formula, space group, functional, result
Zn2Ga5, R-3m, r2SCAN, colour parameter L* 94; CIE a* 0.00; CIE 1976 b* coordinate 2; CIELAB chroma C* 2
rock-salt AgF, -, r2SCAN, absorption cross section per unit volume of a small sphere in water from 400 to 700 nm 7.6 μm²/μm³; absorption cross section per unit volume of a small sphere in water from 700 to 1350 nm 0.69 μm²/μm³